We ran a learned potential, quasi-harmonic to first order, on a structure that the potential relaxed and DFT didn't on WTi2Ge2 in P4/mbm, no. 127 and found that its thermal expansion along c at 300 K by a learned potential is 13.1 10⁻⁶/K. We ran a learned potential, quasi-harmonic to first order, on a structure that the potential relaxed and DFT didn't on Ga5Zn6Y3 in Immm, no. 71 and found that its thermal expansion along c at 300 K by a learned potential is 16.4 10⁻⁶/K.